Computed values

Pb2CGe (R3m), (11-20) surface, 8.2 Å film / PBEsol (remark: doubtful: it includes the strain energy of another functional's geometry) / surface formation energy 0.11 J/m2
TaWTe4 (P-6m2), Br substituting for Te (next to 3 W), under -3% of biaxial strain in the (0001) plane, 25% Br / LDA (remark: doubtful) / D(E) averaged from about 0.4 eV below to about 0.4 eV above EF 0.873 states/eV per atom
β-Ge3N4 (P63/m), (0001) surface, 4.7 Å film / PBE+D3(BJ) / valence band maximum below the vacuum level 6.19 eV
NiPt₃As₈ (R3̄) / PBEsol / incompressibility 148 GPa
ordered CdSe₀.₅Te₀.₅ (P3m1), neutral point defect V_Cd (next to 3 Se and 1 Te), supercell of 36 atoms / PBEsol / calculated largest gap near EF 0.479 eV / calculated gap between the highest occupied and lowest unoccupied levels 0.000 eV
K₃TaO₈ (I4̄2m), point defect Hf_Ta, 1 in every 4 substituted / optB88-vdW / net spin magnetic moment per cell 1 μ_B / largest atomic spin magnetic moment 0.117 μ_B
ordered CdSe₀.₅S₀.₅ (P4̄m2) / MACE-MPA-0 (machine-learned potential) / ω_max(Γ) of the simulation cell 243.3 cm-1 / CdSe–CdS mixing energy (F4̄3m endmembers as reference) 4.602 meV per atom
MoSi₃C₄ (P3m1), (112̄0) face, 6.2 Å slab / PBE / electron affinity (EA) 4.79 eV